monoclinic O₁₄P₄PbPdSi in P2₁/m, #11 / r2SCAN shifted to the HSE06 gap / absorption threshold for vertical transitions at α = 1 μm⁻¹ 5.24 eV / calculated absorption onset energy minus bandgap 1.22 eV / absorption threshold for vertical transitions at α = 10 μm⁻¹ 5.65 eV / absorption coefficient at 589 nm from direct transitions 0.00 per μm / ideal solar conversion efficiency of a 0.5 micron thick PV cell without phonon-assisted absorption 0.0 %
Y3Rh2In4 in P-6 / DFT (r2SCAN) / G-modulus 37.7 GPa / modulus of elasticity 98.9 GPa / Poisson's ratio 0.31 / theoretical density 7.67 g/cm3 / bulk modulus B 88.5 GPa / universal anisotropy index (5G_V/GR + KV/KR − 6) 1.1